DFT results

## trigonal Mg2Pt2TlHgSi2 in P3m1, No. 156, 1:1 superlattice
DFT-PBE results
density of states within about 0.4 eV of the Fermi level: 0.333 states/eV per atom

## HfTaZr2Nb2N6 in P3m1, 2 + 2 superlattice
DFT-r2SCAN results
density of states within about 0.4 eV of the Fermi level: 0.363 states/eV per atom

## tetragonal CoNiGe4 in P4/mmm, No. 123
DFT-PBEsol results
density of states within about 0.4 eV of the Fermi level: 0.337 states/eV per atom

## monoclinic ZrWSn2S8 in C2/m, No. 12
revPBE results
density of states within about 0.4 eV of the Fermi level: 0.377 states/eV per atom

## MoVTeSSe2 in P3m1, 2 + 2 superlattice
DFT (LDA) results
density of states within about 0.4 eV of the Fermi level: 0.410 states/eV per atom
spin polarisation near the Fermi level: -20.77 %
largest spin moment on one atom: 0.811 μB

## trigonal TiSnS2TeSe in P3m1, No. 156, 1:1 superlattice
rev-vdW-DF2 results
density of states within about 0.4 eV of the Fermi level: 0.214 states/eV per atom

## orthorhombic ZrNbSi2 in Immm, No. 71
DFT-PBE results
density of states within about 0.4 eV of the Fermi level: 0.480 states/eV per atom

## hexagonal LaCeCu2Sn2 in P-6m2, No. 187, 2:2 superlattice
DFT-PBE results
remark: doubtful: the average over energy may be far from the value at the Fermi level itself, and can even change the other way
density of states within about 0.4 eV of the Fermi level: 1.254 states/eV per atom
spin polarisation near the Fermi level: 47.36 %

## monoclinic VSnSe2S2 in Pm, No. 6, 1:1 superlattice
DFT (LDA) results
density of states within about 0.4 eV of the Fermi level: 0.556 states/eV per atom
spin polarisation near the Fermi level: 14.67 %
largest spin moment on one atom: 0.350 μB

## monoclinic HfZr2MoN4 in Cm, No. 8
DFT-PBEsol results
density of states within about 0.4 eV of the Fermi level: 0.450 states/eV per atom

## Ir2Pd3 in Immm
DFT-PBE results
density of states within about 0.4 eV of the Fermi level: 1.363 states/eV per atom

## orthorhombic Ir4Pd3Au3 in Pmmm, No. 47, 1:1 superlattice
DFT (LDA) results
density of states within about 0.4 eV of the Fermi level: 1.282 states/eV per atom

## tetragonal NbW in P4/nmm, No. 129, 4:4 superlattice
PW91 results
density of states within about 0.4 eV of the Fermi level: 0.687 states/eV per atom

## monoclinic PdRuCo8 in P2/m, No. 10, 1:1 superlattice
DFT-PBEsol results
density of states within about 0.4 eV of the Fermi level: 1.244 states/eV per atom
spin polarisation near the Fermi level: -38.45 %
largest spin moment on one atom: 1.775 μB

## B2 CuPd, 1:1 superlattice
RPBE results
remark: doubtful
density of states within about 0.4 eV of the Fermi level: 0.644 states/eV per atom

## monoclinic Ir2Cu3Ni3 in P2/m, No. 10, 1:1 superlattice
r2SCAN+rVV10 results
density of states within about 0.4 eV of the Fermi level: 1.149 states/eV per atom